Computed values

1. AlIr [Pm-3m], vacancy-mediated migration of Sb, occupying the Al lattice site, associated with a missing Al atom: r2SCAN meta-GGA QTAIM charge of Sb in the ground-state configuration 0.93 e, local magnetic moment on Sb in the most stable configuration 0 Bohr magnetons, relaxation volume in the lowest-energy state 2.0 Å3, closest Sb-Ir contact in the lowest-energy structure 2.60 Å, closest Sb-Al contact in the lowest-energy structure 3.05 Å